Calculated properties

Task: estimate the PET-OMat-S (machine-learned potential) result for Y at the Sc position in ScTiCo2 (space group P4/mmm, no. 123) (1-in-8 replacement).
Answer: substitutional energy 0.79 eV

Task: estimate the vdW-DF result for the (100) facet of La4Y4Sc (space group I4/mmm, no. 139) (film 10.6 angstroms in thickness).
Answer: average DOS within approximately ±0.2 eV of the Fermi level 2.075 states/eV per atom

Task: estimate the optB88-vdW result for Nb at the Sc position (3-fold site) in Sc3C2Sb (space group P63/mmc, no. 194) (1-in-18 replacement) (remark: doubtful: the cells may differ in a second way, such as a distortion that only some of them made, so their differences needn't come from the stated change).
Answer: average DOS within approximately ±0.4 eV of the Fermi level 0.364 states/eV per atom

Q: What does SevenNet-l3i5 (machine-learned potential) give for the (100) facet of CaNi4Sb2 (space group I4/mcm, no. 140) (film 7.6 angstroms in thickness)?
A: The γ_surf is 0.86 J/m2.